fluorite-type germania by MACE-MPA-0 (machine-learned potential) -> energy relative to the rutile phase 560.9 meV per atom
anatase (titanium dioxide) by DFT-LDA -> energy relative to the rutile phase -5.83 meV per atom
rutile tin dioxide, Pnnm starting model by PET-MAD-S 1.6 (machine-learned potential) -> energy relative to the rutile phase 0.000 meV per atom
PtO2 (Fm-3m) by DFT-LDA (remark: doubtful: it includes the strain energy of another functional's geometry) -> energy relative to the rutile phase 402.1 meV per atom
MgH₂ (magnesium hydride) (Pa3̄, #205) by DFT-LDA (remark: doubtful: it includes the strain energy of another functional's geometry) -> energy relative to the rutile phase 17.44 meV per atom
MgF2 (Imma), started as Imma by DFT (PBE) -> energy relative to the rutile phase 94.14 meV per atom